Relaxed structures from a DFT study of C on Si's site near the interface of SiO2 on the polar faces of 4H-SiC (model 3)

They can include metastable forms and reference structures, such as a clean host or a free molecule. Learned potentials proposed many of the starting structures, and made any amorphous part.

A periodic cell (C92H8O62Si118, charge -1, net moment 1 μB), relaxed in r2SCAN:
280
Lattice="11.0972 0 0 -0.4268 11.089 0 -0.2774 0.1456 26.3739" pbc="T T T"
C 4.104 4.505 0.619
C 3.255 7.506 0.6
C 8.01 0.804 0.664
C 5.007 1.538 0.709
C 10.112 3.03 0.717
C 7.119 3.778 0.676
C 1.139 5.245 0.731
C 5.49 9.663 0.686
C 0.021 0.072 0.75
C 1.94 2.202 0.753
C 9.284 5.985 0.791
C 6.299 6.723 0.766
C 0.32 8.197 0.804
C 8.503 9.002 0.837
C 2.395 10.431 0.855
Si 9.751 1.282 1.276
Si 6.717 2.04 1.314
Si 3.692 2.756 1.259
Si 0.709 3.521 1.329
Si 8.836 4.258 1.323
Si 5.835 4.993 1.313
Si 2.846 5.756 1.274
Si 4.998 7.955 1.309
Si 4.165 10.902 1.307
Si -0.118 6.477 1.371
Si 8.019 7.22 1.355
Si 2.011 8.682 1.401
Si 10.226 9.472 1.434
Si 7.16 10.202 1.377
Si 1.602 0.569 1.636
C 9.702 1.291 3.179
C 6.705 2.032 3.197
C 3.695 2.756 3.193
C 0.731 3.527 3.205
C 8.84 4.251 3.212
C 5.843 4.984 3.199
C 2.869 5.746 3.18
C -0.109 6.482 3.249
C 8.011 7.232 3.236
C 5 7.949 3.201
C 7.15 10.177 3.244
C 4.141 10.903 3.225
C 2.024 8.695 3.288
C 10.184 9.455 3.314
C 1.577 0.58 3.417
Si 8.421 2.521 3.841
Si 5.408 3.253 3.826
Si 2.43 4.01 3.832
Si 7.565 5.485 3.839
Si 4.57 6.222 3.833
Si 6.281 0.31 3.856
Si 3.278 1.037 3.947
Si 0.267 1.837 3.941
Si 10.554 4.754 3.864
Si 1.597 6.964 3.878
Si 9.727 7.724 3.887
Si 6.716 8.445 3.851
Si 3.736 9.175 3.875
Si 8.87 10.681 3.878
Si 0.776 9.955 4.004
C 6.282 0.297 5.745
C 0.179 1.923 5.72
C 8.374 2.533 5.734
C 5.378 3.227 5.722
C 2.43 4.005 5.73
C 7.561 5.49 5.733
C 4.577 6.213 5.729
C 6.723 8.436 5.743
C 10.548 4.8 5.752
C 1.607 6.967 5.766
C 9.743 7.758 5.774
C 3.755 9.157 5.765
C 8.86 10.679 5.764
C 3.186 0.932 5.88
C 0.865 10.049 5.913
Si 6.69 2.027 6.347
Si 8.852 4.253 6.343
Si 5.843 4.969 6.343
Si 9.716 1.334 6.35
Si 3.66 2.729 6.373
Si 0.708 3.507 6.35
Si 2.874 5.717 6.369
Si -0.103 6.496 6.385
Si 8.019 7.222 6.362
Si 5.022 7.927 6.372
Si 2.06 8.68 6.425
Si 10.183 9.497 6.414
Si 7.158 10.161 6.365
Si 4.159 10.873 6.402
C 1.926 0.248 6.569
C 1.671 0.494 8.114
C 9.719 1.283 8.24
C 6.719 2.013 8.233
C 3.734 2.762 8.247
C 8.871 4.248 8.232
C 5.863 4.975 8.232
C 8.023 7.203 8.249
C 0.758 3.511 8.254
C 2.887 5.714 8.262
C -0.085 6.477 8.278
C 5.022 7.922 8.263
C 2.055 8.653 8.309
C 10.156 9.42 8.297
C 7.167 10.136 8.255
C 4.189 10.872 8.278
Si -0.071 0.067 8.848
Si 8.021 0.779 8.847
Si 2.033 2.246 8.836
Si 7.16 3.745 8.827
Si 5.008 1.524 8.864
Si 10.152 2.998 8.852
Si 4.151 4.476 8.877
Si 1.183 5.226 8.896
Si 9.306 5.975 8.871
Si 6.318 6.702 8.861
Si 3.319 7.421 8.921
Si 0.342 8.193 8.936
Si 8.457 8.917 8.908
Si 5.463 9.645 8.885
Si 2.481 10.382 8.895
C 8.012 0.761 10.726
C 10.152 2.989 10.739
C 7.167 3.747 10.696
C 6.327 6.704 10.745
C -0.086 0.064 10.793
C 5.003 1.524 10.751
C 2.044 2.26 10.778
C 4.151 4.478 10.775
C 1.184 5.231 10.804
C 9.325 5.977 10.762
C 3.311 7.42 10.834
C 8.467 8.9 10.827
C 5.456 9.638 10.773
C 2.467 10.394 10.802
C 0.347 8.202 10.86
Si 6.731 2.012 11.273
Si 8.887 4.239 11.3
Si 5.88 4.974 11.301
Si 1.619 0.547 11.417
Si 9.684 1.284 11.394
Si 3.759 2.763 11.439
Si 0.747 3.499 11.382
Si 8.034 7.153 11.428
Si 5.034 7.908 11.389
Si 7.166 10.132 11.381
Si 4.18 10.88 11.382
Si 2.878 5.691 11.466
Si -0.077 6.47 11.451
Si 2.061 8.688 11.483
Si 10.165 9.439 11.487
C 6.725 1.991 13.088
C 8.915 4.25 13.127
C 5.865 4.981 13.122
C 1.617 0.583 13.309
C 9.627 1.292 13.332
C 0.721 3.51 13.274
C 5.039 7.876 13.267
C 7.15 10.107 13.261
C 4.2 10.877 13.272
C 3.796 2.774 13.434
C 2.874 5.671 13.435
C -0.052 6.483 13.377
C 8.038 7.107 13.361
C 2.091 8.716 13.428
C 10.166 9.462 13.465
Si 6.332 0.329 13.766
Si 0.25 1.789 13.824
Si 8.296 2.647 13.846
Si 6.752 8.349 13.841
Si 3.369 1.019 13.905
Si 5.655 3.293 13.88
Si 10.526 4.754 13.872
Si 7.547 5.261 13.876
Si 4.641 6.134 13.859
Si 2.396 3.908 14.028
Si 1.659 6.99 14.03
Si 9.728 7.683 14.003
Si 3.864 9.157 13.96
Si 8.79 10.661 13.987
Si 0.816 9.99 14.056
C 7.175 3.721 15.104
O 6.45 0.55 15.387
O 0.098 1.86 15.441
O 3.429 0.845 15.534
O 10.23 4.827 15.511
O 4.86 5.938 15.476
H 9.718 7.659 15.488
O 6.716 8.25 15.471
O 4.233 9.14 15.599
O 8.469 10.686 15.629
O 2.054 3.634 15.669
O 1.775 7.185 15.675
O 1.022 10.239 15.709
H 7.182 3.712 16.189
Si 7.118 11.101 16.446
Si 1.017 2.641 16.508
Si 5.559 8.742 16.491
Si 2.406 0.165 16.584
Si 10.523 4.876 17.096
Si 4.72 6.044 17.07
Si 1.871 6.748 17.228
O 1.707 1.442 17.331
O 6.311 9.947 17.279
O 7.912 1.196 17.467
O 0.004 3.418 17.506
O 0.602 5.857 17.516
O 3.187 5.868 17.497
O 5.222 7.53 17.509
O 5.521 4.857 17.797
O 2.734 10.533 17.808
O 9.33 5.485 18.019
O 1.835 7.849 18.415
Si 7.606 1.658 18.962
O 7.044 3.172 19.016
Si 5.732 4.098 19.205
Si 9.631 6.263 19.439
O 10.516 7.641 19.422
Si 2.586 10.532 19.419
O 4.472 3.17 19.627
O 6.528 0.675 19.69
Si 0.919 8.215 19.714
O 8.998 1.595 19.788
O 1.16 9.829 19.825
O 3.836 9.618 19.922
O 8.179 6.675 20
O 3.064 0.94 20.059
O 5.985 5.215 20.343
O 10.419 5.169 20.358
O 5.883 7.871 20.502
Si 3.845 2.181 20.762
Si 6.776 6.554 20.785
Si 4.78 8.931 21.042
O 1.366 7.627 21.167
Si 6.277 0.598 21.304
Si 9.051 1.686 21.397
O 5.022 1.539 21.674
O 2.922 3.055 21.752
O 9.409 3.188 21.828
Si 10.353 4.494 21.825
O 5.586 10.155 21.755
O 10.122 0.657 22.015
O 7.598 1.238 21.984
O 3.821 8.122 22.047
O 2.786 5.7 22.1
Si 2.468 7.279 22.308
O 0.691 4.136 22.444
O 7.11 6.395 22.363
Si 2.294 4.253 22.635
O 9.64 5.566 22.778
O 8.73 9.644 23.271
Si 8.251 6.004 23.434
Si 9.491 11.065 23.464
O 2.007 7.614 23.86
O -0.137 11.032 24.128
O 2.7 4.186 24.214
O 8.658 7.287 24.305
Si 8.052 8.751 24.443
O 9.007 0.847 24.463
O 7.758 4.914 24.488
O 6.445 8.631 24.543
O 5.266 4.155 24.611
O 7.116 2.442 24.656
O 3.954 9.117 24.686
O 5.943 11.112 24.661
O 4.047 6.413 24.769
Si 3.9 4.829 25.129
Si 3.15 7.748 25.069
Si 7.57 1.006 25.195
Si 6.743 3.889 25.203
Si 5.371 9.688 25.209
Si 0.813 0.402 25.581
O 1.358 1.975 25.703
O 8.548 9.441 25.807
O 1.736 10.556 25.798
H 4.724 1.66 25.984
H 9.862 3.2 25.993
H 0.812 5.401 26.006
H 6.044 6.864 26.045
H 9.042 6.146 26.077
H 0.047 8.368 26.081

A periodic cell (C92H8O62Si118, charge +1, net moment 1 μB), relaxed in r2SCAN:
280
Lattice="11.0972 0 0 -0.4268 11.089 0 -0.2774 0.1456 26.3739" pbc="T T T"
C 4.138 4.511 0.593
C 3.279 7.496 0.595
C 8.053 0.793 0.672
C 5.048 1.534 0.682
C 10.147 3.011 0.742
C 7.152 3.772 0.671
C 5.528 9.648 0.665
C 0.059 0.056 0.759
C 1.977 2.188 0.75
C 1.164 5.213 0.767
C 9.313 5.97 0.793
C 6.328 6.719 0.754
C 0.347 8.174 0.807
C 8.53 8.987 0.823
C 2.432 10.415 0.837
Si 3.736 2.768 1.208
Si 9.792 1.262 1.28
Si 6.757 2.034 1.296
Si 8.863 4.246 1.316
Si 5.865 4.991 1.29
Si 2.878 5.746 1.261
Si 8.045 7.209 1.338
Si 5.023 7.948 1.29
Si 4.212 10.887 1.254
Si 0.739 3.486 1.357
Si -0.093 6.454 1.373
Si 2.037 8.67 1.386
Si 10.249 9.451 1.416
Si 7.19 10.187 1.357
Si 1.65 0.55 1.614
C 3.746 2.784 3.135
C 9.758 1.268 3.224
C 6.748 2.025 3.192
C 8.87 4.237 3.215
C 5.875 4.993 3.186
C 2.889 5.74 3.181
C 8.032 7.223 3.229
C 5.016 7.947 3.193
C 7.179 10.162 3.234
C 4.196 10.887 3.168
C 0.758 3.472 3.27
C -0.087 6.454 3.261
C 2.035 8.691 3.295
C 10.2 9.437 3.309
C 1.661 0.556 3.412
Si 6.318 0.3 3.83
Si 3.4 1.069 3.834
Si 8.461 2.509 3.829
Si 5.459 3.268 3.8
Si 2.474 4.005 3.823
Si 7.592 5.48 3.829
Si 4.592 6.221 3.823
Si 6.73 8.433 3.84
Si 0.352 1.743 3.944
Si 10.579 4.725 3.866
Si 1.615 6.958 3.874
Si 9.742 7.698 3.877
Si 3.753 9.18 3.853
Si 8.881 10.647 3.872
Si 0.777 9.947 3.981
C 6.322 0.293 5.729
C 3.553 1.119 5.671
C 8.472 2.504 5.732
C 5.476 3.272 5.705
C 2.467 4.008 5.73
C 7.597 5.478 5.73
C 4.586 6.219 5.723
C 6.719 8.422 5.738
C 10.596 4.694 5.761
C 1.6 6.999 5.769
C 9.742 7.696 5.772
C 3.735 9.185 5.752
C 8.857 10.632 5.769
C 0.451 1.595 5.898
C 0.763 10.126 5.921
Si 6.736 2.019 6.345
Si 5.878 4.997 6.346
Si 9.693 1.246 6.408
Si 3.764 2.808 6.363
Si 0.792 3.463 6.412
Si 8.875 4.239 6.361
Si 2.883 5.744 6.376
Si -0.084 6.448 6.397
Si 8.011 7.202 6.371
Si 5.008 7.933 6.369
Si 2.036 8.727 6.436
Si 10.11 9.417 6.438
Si 7.145 10.134 6.374
Si 4.192 10.885 6.379
C 1.211 0.431 6.57
C 1.542 0.533 8.066
C 6.709 2.016 8.224
C 3.719 2.766 8.234
C 8.86 4.243 8.238
C 5.852 4.981 8.231
C 4.143 10.892 8.249
C 9.693 1.274 8.265
C 0.745 3.515 8.277
C 2.871 5.723 8.262
C -0.102 6.466 8.281
C 8.002 7.196 8.252
C 4.997 7.929 8.255
C 2.02 8.663 8.301
C 10.122 9.406 8.309
C 7.14 10.134 8.258
Si 7.142 3.75 8.837
Si 7.979 0.776 8.872
Si 4.99 1.535 8.863
Si 2.011 2.273 8.856
Si 10.127 3.003 8.882
Si 4.139 4.487 8.886
Si 1.172 5.239 8.92
Si 9.287 5.973 8.889
Si 6.295 6.706 8.872
Si 3.299 7.431 8.927
Si 8.415 8.902 8.934
Si 5.424 9.649 8.888
Si 2.427 10.393 8.857
Si 10.504 11.127 8.928
Si 0.313 8.181 8.955
C 7.984 0.764 10.736
C 4.98 1.532 10.74
C 7.144 3.751 10.696
C 6.301 6.71 10.747
C 10.972 0.061 10.823
C 2.021 2.264 10.775
C 10.128 2.989 10.751
C 4.127 4.485 10.774
C 1.162 5.236 10.812
C 9.301 5.979 10.77
C 3.282 7.431 10.829
C 8.435 8.9 10.838
C 5.422 9.646 10.765
C 2.422 10.417 10.762
C 0.317 8.202 10.864
Si 6.703 2.019 11.286
Si 8.86 4.243 11.317
Si 5.857 4.98 11.311
Si 1.589 0.556 11.43
Si 9.647 1.292 11.428
Si 3.74 2.77 11.449
Si 0.724 3.505 11.4
Si 8.005 7.152 11.448
Si 5.006 7.915 11.397
Si 7.132 10.133 11.396
Si 4.147 10.892 11.375
Si 2.857 5.699 11.48
Si -0.102 6.47 11.473
Si 2.031 8.7 11.48
Si 10.132 9.429 11.519
C 6.697 1.996 13.091
C 8.887 4.252 13.134
C 5.839 4.986 13.124
C 1.588 0.589 13.308
C 9.598 1.296 13.347
C 0.696 3.514 13.278
C 5.011 7.882 13.266
C 7.12 10.109 13.264
C 4.168 10.884 13.257
C 3.77 2.779 13.427
C 2.851 5.677 13.432
C -0.076 6.486 13.389
C 8.01 7.109 13.372
C 2.065 8.729 13.412
C 10.138 9.462 13.475
Si 6.301 0.333 13.772
Si 0.224 1.796 13.841
Si 3.342 1.026 13.908
Si 8.264 2.652 13.863
Si 5.627 3.299 13.888
Si 10.497 4.755 13.889
Si 7.518 5.262 13.889
Si 4.618 6.139 13.87
Si 6.721 8.352 13.855
Si 2.373 3.914 14.035
Si 1.641 7.001 14.035
Si 9.7 7.683 14.023
Si 3.837 9.165 13.959
Si 8.758 10.661 14.002
Si 0.793 9.996 14.065
C 7.142 3.724 15.111
O 6.424 0.556 15.386
O 3.409 0.849 15.529
O 0.079 1.871 15.451
O 10.183 4.811 15.514
O 4.847 5.937 15.478
H 9.69 7.66 15.505
O 6.678 8.254 15.478
O 4.205 9.159 15.588
O 8.435 10.679 15.632
O 2.039 3.636 15.664
O 1.788 7.219 15.664
O 1.008 10.247 15.706
H 7.147 3.717 16.196
Si 1.006 2.649 16.521
Si 5.519 8.753 16.5
Si 7.087 11.107 16.458
Si 2.396 0.168 16.594
Si 10.496 4.885 17.102
Si 4.692 6.043 17.078
Si 1.859 6.759 17.22
O 1.697 1.446 17.332
O 6.272 9.958 17.282
O 7.899 1.206 17.461
O 0.006 3.44 17.514
O 3.154 5.845 17.474
O 0.561 5.901 17.457
O 5.165 7.541 17.507
O 5.512 4.875 17.808
O 2.731 10.533 17.805
O 9.312 5.487 18.031
O 1.84 7.846 18.416
Si 7.608 1.672 18.961
O 7.049 3.186 19.003
Si 5.735 4.106 19.212
Si 9.635 6.266 19.45
O 10.52 7.643 19.421
Si 2.598 10.53 19.423
O 4.48 3.172 19.627
O 6.539 0.685 19.692
Si 0.921 8.217 19.715
O 9.006 1.611 19.778
O 1.173 9.828 19.83
O 3.852 9.615 19.911
O 8.192 6.674 20.032
O 3.083 0.937 20.06
O 10.443 5.165 20.346
O 5.994 5.214 20.358
O 5.891 7.868 20.516
Si 3.862 2.179 20.762
Si 6.783 6.552 20.802
Si 4.791 8.936 21.041
O 1.368 7.622 21.167
Si 6.293 0.602 21.305
Si 9.067 1.693 21.386
O 5.041 1.547 21.68
O 2.936 3.051 21.754
O 9.428 3.19 21.832
Si 10.375 4.495 21.814
O 5.595 10.161 21.758
O 10.145 0.664 22.001
O 7.622 1.232 21.988
O 2.81 5.705 22.099
O 3.823 8.139 22.052
Si 2.478 7.282 22.296
O 0.709 4.143 22.45
O 7.116 6.392 22.387
Si 2.311 4.256 22.622
O 9.664 5.577 22.761
O 8.758 9.643 23.264
Si 8.28 6.002 23.427
Si 9.519 11.065 23.44
O 2.022 7.608 23.86
O -0.11 11.022 24.117
O 2.728 4.194 24.208
O 8.692 7.278 24.317
Si 8.085 8.741 24.426
O 9.057 0.842 24.471
O 7.814 4.907 24.497
O 6.478 8.617 24.53
O 5.308 4.164 24.603
O 7.148 2.432 24.669
O 3.975 9.125 24.687
O 5.987 11.105 24.665
O 4.09 6.427 24.762
Si 3.173 7.749 25.044
Si 3.936 4.841 25.095
Si 7.616 0.997 25.185
Si 6.784 3.889 25.186
Si 5.408 9.676 25.181
Si 0.836 0.393 25.561
O 1.372 1.969 25.709
O 8.575 9.436 25.8
O 1.756 10.544 25.791
H 4.786 1.666 25.957
H 9.915 3.175 26.017
H 0.824 5.327 26.041
H 6.071 6.868 26.033
H 9.072 6.133 26.077
H 0.069 8.334 26.083

A periodic cell (C92H8O62Si118, charge +1, net moment 1 μB), relaxed in r2SCAN:
280
Lattice="11.0972 0 0 -0.4268 11.089 0 -0.2774 0.1456 26.3739" pbc="T T T"
C 4.105 4.504 0.617
C 3.258 7.504 0.597
C 0.023 0.071 0.745
C 8.011 0.802 0.658
C 5.009 1.538 0.705
C 1.942 2.202 0.746
C 10.112 3.03 0.707
C 7.118 3.777 0.67
C 1.141 5.247 0.726
C 5.49 9.664 0.684
C 9.284 5.986 0.786
C 6.3 6.722 0.765
C 0.322 8.197 0.8
C 8.503 8.999 0.834
C 2.397 10.429 0.854
Si 9.749 1.28 1.247
Si 3.695 2.758 1.243
Si 6.721 2.041 1.297
Si 0.709 3.524 1.303
Si 8.832 4.259 1.304
Si 5.835 4.991 1.301
Si 2.851 5.756 1.26
Si 8.018 7.219 1.345
Si 4.999 7.955 1.297
Si 4.17 10.9 1.29
Si -0.118 6.477 1.355
Si 2.015 8.678 1.383
Si 10.227 9.471 1.419
Si 7.159 10.202 1.363
Si 1.602 0.569 1.615
C 9.699 1.292 3.171
C 6.705 2.031 3.191
C 3.695 2.753 3.198
C 0.731 3.531 3.197
C 8.84 4.251 3.204
C 5.844 4.983 3.197
C 2.869 5.745 3.179
C -0.108 6.482 3.244
C 8.012 7.231 3.234
C 5.002 7.949 3.199
C 7.151 10.177 3.241
C 4.141 10.901 3.223
C 2.026 8.695 3.285
C 10.187 9.455 3.318
C 1.577 0.581 3.411
Si 6.282 0.312 3.841
Si 8.417 2.525 3.818
Si 5.414 3.255 3.818
Si 2.437 4.014 3.82
Si 10.549 4.758 3.841
Si 7.565 5.485 3.83
Si 4.573 6.221 3.825
Si 6.717 8.442 3.843
Si 3.285 1.031 3.921
Si 0.268 1.835 3.861
Si 1.596 6.963 3.864
Si 9.725 7.719 3.879
Si 3.741 9.17 3.862
Si 8.867 10.675 3.865
Si 0.784 9.949 3.977
C 6.272 0.302 5.739
C 0.156 1.945 5.696
C 8.403 2.527 5.722
C 5.393 3.223 5.72
C 2.445 4.005 5.728
C 10.555 4.772 5.741
C 7.568 5.483 5.729
C 4.582 6.213 5.726
C 6.723 8.432 5.74
C 1.602 6.977 5.761
C 9.747 7.742 5.772
C 3.752 9.16 5.761
C 8.861 10.664 5.761
C 3.128 0.94 5.884
C 0.858 10.107 5.915
Si 5.85 4.972 6.349
Si 9.677 1.294 6.38
Si 6.702 2.023 6.353
Si 3.683 2.746 6.393
Si 0.746 3.548 6.381
Si 8.853 4.252 6.351
Si 2.888 5.728 6.376
Si -0.099 6.485 6.392
Si 8.017 7.214 6.368
Si 5.029 7.92 6.375
Si 2.079 8.666 6.431
Si 10.166 9.472 6.435
Si 7.148 10.146 6.372
Si 4.174 10.855 6.408
C 1.899 0.272 6.558
C 1.652 0.512 8.06
C 9.728 1.275 8.245
C 6.73 2.011 8.23
C 8.876 4.243 8.231
C 5.867 4.977 8.232
C 8.022 7.198 8.249
C 3.748 2.769 8.252
C 0.766 3.502 8.259
C 2.888 5.716 8.262
C -0.083 6.466 8.278
C 5.019 7.924 8.261
C 2.047 8.659 8.301
C 10.151 9.406 8.302
C 7.165 10.134 8.255
C 4.182 10.879 8.27
Si 7.163 3.747 8.837
Si 8.018 0.773 8.865
Si 5.02 1.531 8.878
Si 2.058 2.264 8.855
Si 10.151 2.999 8.868
Si 4.162 4.486 8.892
Si 1.189 5.23 8.916
Si 9.305 5.972 8.884
Si 6.319 6.701 8.872
Si 3.322 7.42 8.932
Si 8.447 8.906 8.925
Si 5.465 9.641 8.896
Si 2.497 10.365 8.908
Si -0.515 11.129 8.869
Si 0.335 8.18 8.952
C 8.013 0.76 10.731
C 10.153 2.987 10.741
C 7.168 3.747 10.697
C 6.326 6.706 10.747
C -0.086 0.062 10.79
C 5.006 1.526 10.751
C 2.046 2.261 10.775
C 4.151 4.481 10.779
C 1.185 5.231 10.808
C 9.324 5.976 10.765
C 3.308 7.424 10.833
C 8.464 8.899 10.831
C 5.452 9.64 10.771
C 2.458 10.404 10.789
C 0.345 8.199 10.861
Si 6.734 2.015 11.287
Si 8.886 4.239 11.312
Si 5.881 4.976 11.314
Si 1.613 0.553 11.429
Si 9.682 1.285 11.41
Si 0.746 3.501 11.395
Si 8.032 7.151 11.444
Si 5.033 7.909 11.4
Si 7.164 10.131 11.395
Si 4.182 10.886 11.39
Si 3.764 2.767 11.455
Si 2.879 5.693 11.483
Si -0.079 6.467 11.468
Si 2.055 8.687 11.491
Si 10.161 9.434 11.503
C 6.724 1.991 13.093
C 8.913 4.248 13.13
C 5.864 4.982 13.127
C 1.614 0.585 13.306
C 9.627 1.291 13.335
C 0.72 3.511 13.275
C 5.036 7.876 13.269
C 7.147 10.105 13.264
C 4.195 10.879 13.267
C 3.795 2.775 13.433
C 2.873 5.673 13.435
C -0.053 6.483 13.383
C 8.036 7.106 13.367
C 2.09 8.722 13.42
C 10.164 9.462 13.465
Si 6.33 0.328 13.775
Si 0.248 1.792 13.835
Si 3.366 1.021 13.912
Si 8.294 2.647 13.858
Si 5.655 3.294 13.891
Si 10.522 4.753 13.885
Si 7.546 5.259 13.888
Si 4.641 6.134 13.873
Si 6.748 8.348 13.854
Si 2.395 3.91 14.037
Si 1.661 6.995 14.039
Si 9.726 7.683 14.014
Si 3.863 9.158 13.966
Si 8.786 10.66 13.998
Si 0.815 9.992 14.063
C 7.173 3.72 15.11
O 6.447 0.55 15.388
O 0.095 1.868 15.445
O 3.428 0.843 15.533
O 10.209 4.816 15.511
O 4.862 5.932 15.48
H 9.718 7.664 15.497
O 6.708 8.247 15.477
O 4.232 9.148 15.595
O 8.462 10.685 15.629
O 2.054 3.633 15.665
O 1.793 7.208 15.669
O 1.022 10.245 15.705
H 7.178 3.712 16.196
Si 1.018 2.646 16.519
Si 5.55 8.744 16.502
Si 7.112 11.103 16.458
Si 2.408 0.165 16.594
Si 10.511 4.881 17.101
Si 4.71 6.039 17.08
Si 1.869 6.757 17.227
O 1.709 1.444 17.33
O 6.304 9.949 17.282
O 7.909 1.204 17.464
O 0.011 3.431 17.51
O 0.581 5.885 17.475
O 3.172 5.856 17.483
O 5.2 7.531 17.509
O 5.517 4.86 17.806
O 2.734 10.53 17.81
O 9.321 5.485 18.023
O 1.838 7.848 18.418
Si 7.603 1.662 18.964
O 7.041 3.175 19.015
Si 5.729 4.098 19.215
Si 9.625 6.266 19.444
O 10.514 7.641 19.418
Si 2.584 10.532 19.427
O 4.468 3.171 19.633
O 6.532 0.673 19.69
Si 0.913 8.217 19.714
O 8.999 1.6 19.783
O 1.157 9.829 19.826
O 3.833 9.616 19.925
O 8.176 6.678 20.008
O 3.065 0.939 20.061
O 5.986 5.212 20.355
O 10.418 5.17 20.357
O 5.875 7.869 20.503
Si 3.848 2.178 20.766
Si 6.772 6.556 20.788
Si 4.778 8.931 21.045
O 1.362 7.625 21.167
Si 6.28 0.594 21.303
Si 9.051 1.689 21.39
O 5.028 1.538 21.677
O 2.926 3.048 21.765
O 9.404 3.189 21.833
Si 10.351 4.492 21.822
O 5.585 10.153 21.762
O 10.129 0.663 22.009
O 7.606 1.227 21.989
O 2.79 5.698 22.105
O 3.818 8.125 22.058
Si 2.467 7.277 22.298
O 0.689 4.134 22.445
O 7.108 6.407 22.372
Si 2.289 4.25 22.627
O 9.642 5.563 22.784
O 8.73 9.645 23.271
Si 8.255 6.01 23.428
Si 9.494 11.064 23.446
O 2.008 7.604 23.861
O -0.133 11.019 24.12
O 2.688 4.192 24.218
O 8.668 7.285 24.316
Si 8.062 8.748 24.439
O 9.025 0.838 24.473
O 7.753 4.932 24.499
O 5.261 4.137 24.613
O 6.455 8.63 24.561
O 7.133 2.445 24.655
O 3.953 9.12 24.692
O 5.943 11.116 24.663
O 4.064 6.412 24.781
Si 3.155 7.743 25.05
Si 3.897 4.826 25.112
Si 7.579 1.005 25.176
Si 6.746 3.892 25.186
Si 5.375 9.688 25.196
Si 0.815 0.4 25.56
O 1.36 1.973 25.702
O 8.561 9.437 25.812
O 1.738 10.556 25.803
H 4.726 1.662 25.98
H 9.861 3.203 25.982
H 0.816 5.403 26
H 6.046 6.865 26.044
H 9.037 6.153 26.071
H 0.047 8.367 26.076
